First-principles data

crystal & space group & method & atomic volume [Å³/atom] \\
\hline
CdCuSe2 & R3m & MACE-MPA-0 (machine-learned potential) & 25.2 \\
Sn3GeF8 & C2 & SevenNet-0 (machine-learned potential) & 19.0 \\